compound  space group  case  theory  conduction-electron plasma energy [eV]
TaCoP  Pnma  wavelength: 633, thickness: 10  r2SCAN, from the optical spectrum  2.69
BeThSiC₂  P3m1, trigonal  wavelength: 633, thickness: 10  r2SCAN, from the optical spectrum  3.91
ZrAs₂  P4/nmm, tetragonal  wavelength: 633, thickness: 10  r2SCAN, from the optical spectrum  5.25
AlIr₂Lu₂  Immm, orthorhombic  wavelength: 633, thickness: 10  r2SCAN+rVV10, from the optical spectrum  3.96
trigonal BaSi₂  P3̄m1, trigonal  -  r2SCAN, from the optical spectrum  3.45
Cu₅Ca  P6/mmm, hexagonal  -  r2SCAN, from the optical spectrum  6.53
AlBaSi  P6̄m2, hexagonal  -  r2SCAN, from the optical spectrum  3.37
PtCuIn3Sn  Pmm2  wavelength: 900, thickness: 10  PBEsol, from the optical spectrum  6.44
CdPd  P4/mmm, tetragonal  -  r2SCAN, from the optical spectrum  7.18
Y₂NH₂  P3̄m1, trigonal  wavelength: 633, thickness: 10  PBE, from the optical spectrum  3.63
fluorite-type PtGa2  Fm-3m  wavelength: 633, thickness: 10  PBEsol, from the optical spectrum  8.26
MgNiN  P-6m2  -  r2SCAN+rVV10, from the optical spectrum  3.69
Cu₂AgS₂  P4̄2₁m, tetragonal  wavelength: 633, thickness: 200  PBEsol, from the optical spectrum  2.02
LiMgIn2  I4/mmm  wavelength: 250, thickness: 10  PBEsol, from the optical spectrum  8.29
Y₂CaC₆  C2/m, monoclinic  -  r2SCAN, from the optical spectrum  4.77
SnPtMg  F4̄3m, cubic  wavelength: 633, thickness: 10  PBEsol, from the optical spectrum  7.21